Calculated properties

1. clean NiSi(010) surface (indexed in Pnma with b as the shortest axis), surface Ni atom (bonded to 4 Si, and to Cl of the adsorbate; 0.1 Å above the adsorbate-free surface's top heavy atom) beside intact adsorbed BCl3, at a coverage of 0.89/nm²: PBEsol ΔSCF on r²SCAN+rVV10 geometries (remark: its lab check passed, but had no case like this; the thin slab distorts; the surface is metastable, as it has a lower form; at best metastable, as a reacted form is lower) core-level Ni 2p3/2 binding-energy shift (relative to the substrate's own line) -0.80 eV